| Formula | Space group | Case | Functional | Result | experiment |
|---|---|---|---|---|---|
| Ta4BaC6 | P4/mmm | -1% [110] uniaxial strain | r²SCAN | unit cell dimension a 4.271 Å; c-axis lattice parameter 9.125 Å; mass density 9.309 g/cm3; avg. NN distance rNN 2.185 Å; minimum first-shell coordination distance d_min of Ba 2.994 Å; distance from Ba to its farthest first-shell neighbor 3.228 Å | - |
| Ca3PBrCl2 | P4/mmm | - | HSE06 | unit cell dimension a 5.810 Å; c-axis lattice parameter 5.676 Å; mass density 2.618 g/cm3; avg. NN distance rNN 2.848 Å | - |
| PdCuCo10 | P-6m2 | - | GGA-PBEsol | unit cell dimension a 2.500 Å; c-axis lattice parameter 24.15 Å; mass density 9.649 g/cm3; avg. NN distance rNN 2.429 Å | - |
| cubic spinel Fe2CoO4 | - | - | r²SCAN | unit cell dimension a 8.442 Å; mass density 5.180 g/cm3; avg. NN distance rNN 1.983 Å; minimum first-shell coordination distance d_min of Fe 2.036 Å; distance from Fe to its farthest first-shell neighbor 2.036 Å | a = 8.38 Å, density 5.29 g/cm³ (spinel, X-ray density) |